Computed values

Compound, Symmetry, Functional, Result
GdCuS2, P21/c, PBE, formation energy -1.40 eV/atom
RbPdCrF6, P4/nmm, r2SCAN+U, formation energy -2.50 eV/atom
Ba2MgF6, I4/m, r2SCAN0, computed least direct gap 9.96 eV; density 5.11 g/cm³; energy above competing phases 64 meV/atom
KAsF6Kr2, "Fm-3m, No. 225", r2SCAN, computed least direct gap 6.36 eV